compound & symmetry & system & functional & remark & result & experiment \\
\hline
YNi4As2 & P42/mnm & (001) facet, 3.7 Å thick film & hybrid DFT (HSE06) & doubtful: it includes the strain energy of another functional's geometry & surface energy γ 1.49 J m⁻² & - \\
wurtzite beryllium oxide & - & germanium on the oxygen site, substitution level 1/24 & DFT-PBEsol & - & calculated width of the largest electronic gap close to EF 3.331 eV; calculated E_gap (HOMO-LUMO) 0.655 eV & undoped BeO (P63mc): band gap 10.4 eV \\
ZrTiNbN3 & I4mm & (110) facet, 6.6 Å thick film & DFT (r2SCAN) & - & density of states within about 0.2 eV of the Fermi energy 0.401 states/eV per atom & - \\
rock-salt zinc oxide & Fm-3m & (110) facet, 7.6 Å thick film & DFT (r2SCAN) & - & mean nearest-neighbor separation 2.061 Å; film thickness measured between the outermost atomic centers 5.925 Å; minimum interatomic distance 2.041 Å & - \\
Y3LuS4Te2 & C2 & - & HLE17 & doubtful & electron effective mass 0.94 m_0 & - \\
MnIr3 & P63/mmc & - & DFT-PBEsol & not the ground state & net magnetic moment μ 0.39 μ_B/atom & - \\
TeBr4 & C2/c & neutral He interstitial, 30-atom cell & DD-r2SCANH & - & calculated width of the largest electronic gap close to EF 3.602 eV; calculated E_gap (HOMO-LUMO) 3.602 eV & - \\
Sc3Pt3CuGe2 & P-62m & - & PET-MAD-S 1.6 (machine-learned potential) & without LO-TO splitting & ω_max(Γ) 266 cm-1 & - \\